Computed values

Sc3RuRh2Ga3 (space group P-62m)
functional: HSE06
computed E_g: 0.00 eV

ScAl5N6 (space group P31m)
functional: PET-OMAD-S (machine-learned potential)
cell volume per atom: 11.0 Å3/atom

SrPb2F6 (space group Immm)
functional: SevenNet-0 (machine-learned potential)
cell volume per atom: 17.5 Å3/atom

Ti6InPb (space group Pm-3)
functional: LDA
cell volume per atom: 17.0 Å3/atom

AsSeBr (space group P63mc)
functional: vdW-DF-C09
cell volume per atom: 25.9 Å3/atom

Cd2SiS4 (space group I-42m), +3% strain along [100], no Poisson relaxation
functional: PBEsol
E(ε) − E(0): 3.363 meV per atom
uniaxial stress (tension positive): 1.490 GPa

PtPd3Mn4 (space group I4/mmm), uniaxially strained by -1.2% along [100]
functional: HSE06
computed E_g: 0.00 eV

Nb4Cr (space group R-3m)
functional: LDA
computed E_g: 0.00 eV

MoCr2Al (space group Fm-3m)
functional: PBEsol
remark: without LO-TO splitting
highest optical phonon frequency at Γ: 355 cm^-1

CdMn2TiO6 (space group R3), in the CdMn2SnO6 lattice
functional: MACE-MPA-0 (machine-learned potential)
lowest Γ-point phonon frequency excluding acoustic modes (imaginary reported as negative): 101.0 cm^-1

Sc5Co4Pd (space group P4/mmm)
functional: PBEsol
C33: 192.9 GPa
C44: 55.77 GPa
Poisson's ratio (Hill): 0.320
longitudinal wave velocity of the polycrystalline aggregate: 5.677 km/s
S-wave velocity of the polycrystalline material: 2.922 km/s
θ_D from the mean sound velocity: 394.4 K

LaVO4 (lanthanum vanadate) (space group I41/a), at 1.5 gigapascals
functional: r2SCAN
enthalpy relative to the I41/amd phase: 1.940 meV per atom

Hf3Pd2Zn (space group P4mm)
functional: r2SCAN
c-axis resistivity scaling figure of merit (ρ_0λ): 25.97 10⁻¹⁶ Ω m²

In2GaAlSb4 (space group Pm)
functional: GW (G0W0 from HSE06)
computed E_g: 0.65 eV

SrPb3Te4 (space group Cmmm)
functional: mBJ
remark: doubtful
m_e*: 0.18 mₑ

Sn4SiGe3 (space group R3m)
functional: LDA
formation enthalpy: 0.11 eV/atom